Within at 0 K, r²SCAN+rVV10, ordered Ga1.25Al0.75Se3 [R3m, rhombohedral] is found to have a largest clamped electro-optic coefficient of 9.58 pm/V, a max. n³r^S of 166.8 pm/V and a clamped (n³r/ε)_max with ε along the field of 20.50 pm/V. Within at 0 K, r²SCAN, Ca2AsF3 [P2221, orthorhombic] is found to have a largest clamped electro-optic coefficient of 3.59 pm/V, a constant-strain EO figure of merit n³r in the most favorable direction of 48.4 pm/V and a largest clamped electro-optic figure of merit n³r/ε with ε along the field of 4.77 pm/V.